Computed values

ordered Sc₀.₅Al₀.₅N (C2/m), P dopant on a N site (site 1 of 4), 1 in every 16 substituted | DFT (r2SCAN) | cell parameter a: 13.62 Å | b lattice parameter: 3.095 Å | lattice constant c: 10.29 Å | mean dopant–neighbour distance over the 6 closest atoms: 2.373 Å | per-atom volume change ΔV/V0: 5.912 %
Pd₆LuNaO₈ (Pm-3), neutral Pd vacancy, 32-atom simulation cell | hybrid DFT (HSE06) | computed largest spacing between adjacent energy levels near the Fermi level: 0.687 eV | computed energy of the lowest unoccupied state relative to the highest occupied state: 0.000 eV
WMoIrAg, (001) film, about 10 Å thick (on the ordered crystal's own axes) | DFT-LDA | work function: 4.56 eV
InSrP(100) surface (P4/nmm), 6.4-Å-thick slab | DFT (r2SCAN) | DOS near EF (about ±0.2 eV): 0.294 states/eV per atom
Cu₅Co₆Ru (Pm) | DFT (r2SCAN) | DOS near EF (about ±0.4 eV): 0.715 states/eV per atom | spin polarisation of the electronic states near the Fermi level: -50.51 % | largest atomic spin magnetic moment: 1.972 Bohr magnetons
Al₃Co₃Ti₂ (P4mm), Si dopant on an Al site (12-fold site), 1 in every 12 substituted | r²SCAN+SOC | substitutional energy: -0.17 eV
Cs3Rb3Bi2 (P3m1), (11-20) surface, 9.7 Å film | DFT (PBEsol) | surface energy: 0.21 J m-2
WCrTa₂N₂ (P4mm) | DFT (r2SCAN) | density: 14.80 g/cm³ | mean NN distance: 2.142 Å | average Cr nearest-neighbor distance: 2.058 Å | average W nearest-neighbor distance: 2.208 Å
Ga₃Pt₃Sc(10-11) surface (R-3), 11.0-Å-thick slab | hybrid DFT (HSE06) | computed E_gap: 0.00 eV
Al₂Ru₃La₅ (I2₁3), Ir dopant on a Ru site, 1 in every 12 substituted | r²SCAN+rVV10 (remark: doubtful: it includes the strain energy of another functional's geometry) | substitutional energy: -0.98 eV
AlInLa (P-6m2) | DFT (r2SCAN) | DOS near EF (about ±0.2 eV): 0.465 states/eV per atom | Fermi-surface average of vF: 5.415 10⁵ m/s
ordered AlP₀.₂₅As₀.₂₅Sb₀.₅ (Amm2), C dopant on a P site, 1 in every 4 substituted | mBEEF (remark: doubtful: it includes the strain energy of another functional's geometry) | substitutional energy: 2.77 eV
Co₅V₂Ta(100) surface (I4/mmm), 7.2-Å-thick slab | hybrid DFT (HSE06) | work function: 4.54 eV
NiPtCu12 (P-1) | DFT (r2SCAN) | density: 10.32 g/cm³ | mean NN distance: 2.514 Å | cell parameter a: 4.406 Å | b lattice parameter: 5.137 Å | lattice constant c: 8.003 Å | average distance from Ni to its 12 nearest neighbors: 2.550 Å
GaNiFe₆N₂ (Fm-3m) | hybrid DFT (HSE06) (remark: doubtful: the cells may be in different spin or electronic states, so their differences needn't come from the stated change) | DOS near EF (about ±0.4 eV): 0.272 states/eV per atom | spin polarisation of the electronic states near the Fermi level: -41.09 % | largest atomic spin magnetic moment: 2.621 Bohr magnetons
Ta4VMo, (110) film, about 9 Å thick, with Ti for the outermost V | DFT (PBEsol) | mean NN distance: 2.678 Å | thickness t measured between outermost atomic centres: 6.761 Å | shortest interatomic distance between a substituted site and the remainder of the film: 2.722 Å
TlK₂Cl₃(001) surface (Immm), 20.0-Å-thick slab | DFT (PBEsol) | electron affinity (EA): 1.23 eV
AgPt₂Te₃(0001) surface (P-3m1), 15.5-Å-thick slab | DFT (PBEsol) | surface energy: 0.23 J m-2
Zr2PdAu3 (P4mm), neutral B interstitial, 24-atom cell, from the pure elements | r²SCAN-L (remark: doubtful: it includes the strain energy of another functional's geometry) | defect formation energy: 0.86 eV
Be₄Si₃CN₈ (C2) | DFT (PBEsol) | electron effective mass m*: 0.38 mₑ
AgPd₄Ca₅(101) surface (P4/mmm), 10.3-Å-thick slab | HISS | DOS near EF (about ±0.2 eV): 0.409 states/eV per atom
Cu₄Co₃ (R-3m) | DFT-LDA | DOS near EF (about ±0.4 eV): 0.999 states/eV per atom | spin polarisation of the electronic states near the Fermi level: -58.38 % | largest atomic spin magnetic moment: 1.499 Bohr magnetons
AuFe₄Ta (F-43m), neutral Ta vacancy, 24-atom cell, chemical potentials of the pure elements | DFT (PBEsol) | defect formation energy: 4.21 eV
AuPt₂, (0001)-oriented film, ~14 Å slab cut parallel to {111} of the cubic parent structure, with Ni occupying the outermost Pt sites | DFT (r2SCAN) (remark: doubtful: the cell isn't fully relaxed) | work function: 4.41 eV
RhPt2Al3 (P4/mmm), (110) surface, 10.3 Å film | DFT (r2SCAN) | work function: 4.93 eV
GaF₃ (gallium trifluoride) (Cmcm), neutral F vacancy (site 4 of 4), 24-atom simulation cell | hybrid DFT (HSE06) | computed largest spacing between adjacent energy levels near the Fermi level: 4.749 eV | computed energy of the lowest unoccupied state relative to the highest occupied state: 1.262 eV | total spin magnetic moment of the cell: 1 Bohr magnetons | largest atomic spin magnetic moment: 0.190 Bohr magnetons; vs experiment: undoped GaF3 (R-3c): band gap = 9.8 eV
Al₂In₂BAs₅ (R3m), Pb dopant on an In site (site 2 of 2), 1 in every 8 substituted | DFT (PBEsol) | substitutional energy: 1.26 eV
Zn₂SnRb₂Te₄(010) surface (C2/m), 8.9-Å-thick slab | vdW-DF3-opt1 | electron affinity (EA): 3.18 eV
In3AlN2P2 (P3m1), neutral P vacancy (next to 3 Al and 1 In), 32-atom cell, from the pure elements | MS-B86bl (remark: doubtful: it includes the strain energy of another functional's geometry) | defect formation energy: 3.33 eV
UAsS(100) surface (I4/mmm), 7.6-Å-thick slab | DFT-LDA | work function: 4.65 eV
Sc5GeS4 (I4/m), (100) surface, 8.2 Å film | DFT (r2SCAN) | mean NN distance: 2.518 Å | film thickness measured between the outermost atomic centers: 7.613 Å | shortest interatomic contact: 2.431 Å
Ti₂CN (P3m1), Sn dopant on a Ti site (site 1 of 6), 1 in every 24 substituted | hybrid DFT (HSE06) | substitutional energy: 6.93 eV